Simulation summary

Task: estimate the SevenNet-0 (machine-learned potential) result for the α-cadmium sulfate(1 0 0) surface (space group Pmn2₁, orthorhombic) (16.3 Å slab).
Answer: γ_surf 0.30 J/m²

Task: estimate the PET-OMAD-S (machine-learned potential) result for the Ga₂CS(11-20) surface (space group R3m, rhombohedral) (8.8 Å slab).
Answer: γ_surf 1.04 J/m²

Q: What does PET-MAD-S 1.6 (machine-learned potential) give for the CuMg₂(0 1 0) surface (space group Fddd, orthorhombic) (4.5 Å slab)?
A: The γ_surf is 1.06 J/m².

Task: estimate the PBEsol result for a (1 0 0)-oriented surface of strontium bromide (SrBr₂) (space group Pnma, orthorhombic) (17.3 Å slab) (remark: doubtful: it includes the strain energy of another functional's geometry).
Answer: γ_surf 0.15 J/m²

Task: estimate the SCAN result for the In₂SeS(1 0 0) surface (space group Pmn2₁, orthorhombic) (4.1 Å slab) (remark: doubtful: it includes the strain energy of another functional's geometry).
Answer: γ_surf 0.28 J/m²

Task: estimate the PBEsol result for the PtNa₂H₆(1 1 0) surface (space group Fm-3m, cubic) (10.2 Å slab).
Answer: γ_surf 0.28 J/m²

Task: estimate the BLYP result for the (001) surface of B20 MnSi (space group P213) (6.7 Å film) (remark: doubtful: it includes the strain energy of another functional's geometry).
Answer: γ_surf 1.41 J/m²

Task: estimate the optB86b-vdW result for the ZrAl(11-20) surface (space group P-6m2, hexagonal) (10.8 Å slab) (remark: doubtful: it includes the strain energy of another functional's geometry).
Answer: γ_surf 1.48 J/m²

Task: estimate the MACE-MPA-0 (machine-learned potential) result for the RuCoGeSi(1 1 0) surface (space group P4mm, tetragonal) (8.8 Å slab).
Answer: γ_surf 1.17 J/m²

Task: estimate the PBEsol result for the PtLi(11-20) surface (space group P-6m2, hexagonal) (8.3 Å slab) (remark: doubtful: it includes the strain energy of another functional's geometry).
Answer: γ_surf 1.77 J/m²

Q: What does r2SCAN give for the (001) surface of Li (space group Fm-3m) (8.6 Å film) (remark: doubtful: it includes the strain energy of another functional's geometry)?
A: The γ_surf is 0.49 J/m².

Task: estimate the PET-OMat-S (machine-learned potential) result for the CuBaP(11-20) surface (space group P6₃/mmc, hexagonal) (6.1 Å slab).
Answer: γ_surf 0.67 J/m²

Task: estimate the PBEsol result for the AlCoW(0001) surface (space group P3₁12, trigonal) (10.7 Å slab).
Answer: γ_surf 2.13 J/m²

Task: estimate the PBE result for the (0001) surface of Ag3Cd (space group P63/mmc) (4.8 Å film) (remark: doubtful: it includes the strain energy of another functional's geometry).
Answer: γ_surf 0.58 J/m²

Task: estimate the PBE+D3 result for the (11-20) surface of HgIn (space group R-3m) (7.4 Å film) (remark: doubtful: it includes the strain energy of another functional's geometry).
Answer: γ_surf 0.52 J/m²

Q: What does PBEsol give for the L10 FeNi(1 1 0) surface (space group P4/mmm, tetragonal) (14.0 Å slab)?
A: The γ_surf is 2.81 J/m².

Q: What does RPBE give for the (101) surface of SrCo2As2 (space group I4/mmm) (11.3 Å film) (remark: doubtful: it includes the strain energy of another functional's geometry)?
A: The γ_surf is 0.75 J/m².

Task: estimate the PBEsol result for the (11-20) surface of Al2PAs (space group P3m1) (9.9 Å film) (remark: doubtful: it includes the strain energy of another functional's geometry).
Answer: γ_surf 0.79 J/m²

Q: What does PBEsol give for the (001) surface of FeTi2S2Se2 (space group C2/m) (10.5 Å film) (remark: doubtful)?
A: The γ_surf is 1.37 J/m².

Task: estimate the PBE result for the (10-10) surface of ScAlN2 (space group R-3m) (3.5 Å film) (remark: doubtful: it includes the strain energy of another functional's geometry).
Answer: γ_surf 2.27 J/m²

Task: estimate the PBEsol result for the AlGaN₂(11-20) surface (space group P3m1, trigonal) (7.9 Å slab).
Answer: γ_surf 2.13 J/m²

Q: What does PET-OMat-S (machine-learned potential) give for the (001) surface of BiS2 (space group C2/m) (4.4 Å film)?
A: The γ_surf is 0.07 J/m².

Task: estimate the PBE result for the AlTlPAs(0 1 0) surface (space group Pm, monoclinic) (6.2 Å slab).
Answer: γ_surf 0.47 J/m²

Q: What does MACE-MPA-0+D3(BJ) (machine-learned potential) give for the MgBeO₂(11-20) surface (space group P3m1, trigonal) (6.1 Å slab)?
A: The γ_surf is 0.99 J/m².

Q: What does LDA give for the (100) surface of RuCuAl4 (space group I422) (12.0 Å film)?
A: The γ_surf is 2.02 J/m².

Task: estimate the PBE result for a (1 1 0)-oriented surface of orthorhombic tridymite (silica) (space group C222₁, orthorhombic) (13.1 Å slab) (remark: doubtful: it includes the strain energy of another functional's geometry).
Answer: γ_surf 1.80 J/m²
In experiments on SiO2 (phase not stated), the mean surface energy is 0.287 J/m² (surface free energy in vacuo).

Q: What does PBE give for the NiCoGe₂(0 1 0) surface (space group Pmn2₁, orthorhombic) (5.3 Å slab)?
A: The γ_surf is 1.99 J/m².

Q: What does AM05 give for the MoWSb₂(11-20) surface (space group P-6m2, hexagonal) (7.1 Å slab) (remark: doubtful: it includes the strain energy of another functional's geometry)?
A: The γ_surf is 1.06 J/m².

Task: estimate the PBEsol result for a (0 1 0)-oriented surface of HZO (HfZrO₄) (space group P2₁/m, monoclinic) (5.4 Å slab) (remark: doubtful: the cell's symmetry or starting geometry may have kept it from a lower structure).
Answer: γ_surf 1.79 J/m²

Q: What does PET-OMat-S (machine-learned potential) give for a (0 1 0)-oriented surface of titanium digermanide (TiGe₂) (space group Immm, orthorhombic) (7.0 Å slab)?
A: The γ_surf is 1.39 J/m².

Q: What does PBE give for the InAl₅As₆(0 1 0) surface (space group Cm, monoclinic) (6.1 Å slab) (remark: doubtful: it includes the strain energy of another functional's geometry)?
A: The γ_surf is 0.73 J/m².

Q: What does r2SCAN give for the fcc aluminum(1 1 0) surface (9.9 Å slab) (remark: doubtful: it includes the strain energy of another functional's geometry)?
A: The γ_surf is 1.14 J/m².
In experiments on Al (Fm-3m), the mean surface energy is 1.08 J/m² (polycrystal).